With r2SCAN+rVV10, we obtain for a film of tetragonal YSi2(001) on ZnSnAs2(110) (remark: this method failed a lab check: work of separation) an ideal work of separation (W_sep) of 1.04 J/m².

With r2SCAN with HSE06 band edges, we obtain for Ni3Al on an a-HfSiO4 substrate (remark: a learned potential made the glass; doubtful) a hole injection barrier of 4.362 eV.

With r2SCAN with HSE06 band edges, we obtain for crystalline HfNbC2 on an a-Al2O3 substrate, with 2 O/nm² at the interface (remark: a learned potential made the glass; doubtful) a hole injection barrier of 2.68 eV.

Calculations on P63/mmc Ta4AlC3(0001) on F-43m CuI(111)A with r2SCAN+rVV10 yield a shortest interatomic distance across the interface of 2.63 Å and an interface dipole of 0.95 eV.

With r2SCAN+rVV10 with HSE06 band edges, we obtain for ZnCr2O4(110) on Bi2Al4O9(100) a valence band lineup (ZnCr2O4 measured from Bi2Al4O9) of -0.82 eV and a conduction band lineup (ZnCr2O4 measured from Bi2Al4O9) of -0.42 eV.

With r2SCAN+rVV10 with HSE06 band edges, we obtain for P63/mmc BaNiO3(10-10) on Cmc21 Mg2PN3(100) a valence band lineup (BaNiO3 measured from Mg2PN3) of -2.08 eV and a conduction band lineup (BaNiO3 measured from Mg2PN3) of -4.04 eV.

With HSE06 with spin–orbit coupling, we obtain for the junction between ZnTe and Zn0.625Mg0.375Te, (001) orientation, at the in-plane lattice constant of ZnTe a conduction band lineup (Zn0.625Mg0.375Te measured from ZnTe) of 0.057 eV, a valence band lineup (ZnTe measured from Zn0.625Mg0.375Te) of 0.233 eV, a calculated band gap of ZnTe of 1.989 eV and a calculated band gap of Zn0.625Mg0.375Te of 2.279 eV.

With r2SCAN with HSE06 band edges, we obtain for AlGaN2(0001) contacted by Hf (remark: this method failed its lab check) an electron injection barrier of 1.23 eV and a hole injection barrier of 2.96 eV.

With r2SCAN+rVV10, we obtain for a film of ZrTe2(0001) on trigonal La2O3(0001) (remark: this method failed a lab check: work of separation) an ideal work of separation (W_sep) of 0.43 J/m².

Calculations on AlP(110) contacted by HfC with r2SCAN meta-GGA yield an interfacial energy σ of 1.44 J/m².

Calculations on a-Sc0.6Zr0.4O1.24N0.31 on GaN with r2SCAN meta-GGA (remark: a learned potential made the glass) yield a density of the insulating layer of 4.379 g cm⁻³ and a high-frequency dielectric constant of the insulator of 4.901.

With r2SCAN+rVV10, we obtain for Rh(001) in contact with TiO2(110) (rutile type) an interface spacing of 1.72 Å.

With r2SCAN with HSE06 band edges, we obtain for BP(110) contacted by Ni2Si (remark: this method failed a lab check: a barrier's change between two contacts on one III–V crystal; this method failed a lab check: a barrier's change between two nitrides or other such compounds on Si or Ge) an electron injection barrier of 1.27 eV and a hole injection barrier of 0.68 eV.

Calculations on 1L-MoTe2/IrTe2 with r2SCAN+rVV10 yield an interface distance d of 3.497 Å, a WF of the contact of 5.130 eV and a sheet-induced vacuum level shift of -0.530 eV.

Calculations on P63mc ZnO(10-10) on I41/a CaWO4(101) with r2SCAN+rVV10 yield an ideal work of separation (W_sep) of 1.06 J/m², a shortest interatomic distance across the interface of 1.98 Å and an interface dipole of 1.32 eV.

Calculations on cubic La2O3(110) on orthorhombic BaTiO3(010) with r2SCAN+rVV10 with HSE06 band edges yield a valence band lineup (La2O3 measured from BaTiO3) of 0.30 eV and a conduction band lineup (La2O3 measured from BaTiO3) of 1.70 eV.

Calculations on a film of NbRu(101) on Cu2HgSiTe4(001) with r2SCAN+rVV10 (remark: this method failed a lab check: work of separation) yield an ideal work of separation (W_sep) of 2.20 J/m².

With r2SCAN with HSE06 band edges, we obtain for GaN(000-1) contacted by Ir (remark: this method failed its lab check) an electron injection barrier of 0.66 eV and a hole injection barrier of 2.50 eV. Experimentally, Ir on GaN has a Schottky barrier for electrons of 1.12 eV.

With r2SCAN+rVV10, we obtain for a film of cubic GaN(100) on ZnSe2(100) an ideal work of separation (W_sep) of 2.69 J/m², a shortest interatomic distance across the interface of 1.99 Å and an interface dipole of 1.28 eV.

Calculations on I4/mcm CuAl2(110) on P42/mnm FeF2(101) with r2SCAN+rVV10 with HSE06 band edges (remark: this method failed a lab check: a barrier's change between two metals on one substrate) yield an electron injection barrier of 2.01 eV and a hole injection barrier of 1.70 eV.

Calculations on a film of Ba2NF(10-14) on SrTiO3(100) with r2SCAN+rVV10 yield an ideal work of separation (W_sep) of 3.00 J/m², a shortest interatomic distance across the interface of 1.84 Å and an interface dipole of -2.67 eV.

Calculations on crystalline Ni on an a-ZrO2 substrate with r2SCAN meta-GGA (remark: a learned potential made the glass; this method failed its lab check) yield an effective work function of 4.437 eV.

With r2SCAN+rVV10, we obtain for 1L-arsenene/Mo(110) a rigid work of separation of 1.955 J/m², an interface distance d of 2.378 Å, a WF of the contact of 4.740 eV and a sheet-induced vacuum level shift of -0.212 eV.

With r2SCAN with HSE06 band edges, we obtain for BaCr on an a-ZrO2 substrate (remark: a learned potential made the glass; doubtful) a hole injection barrier of 4.344 eV.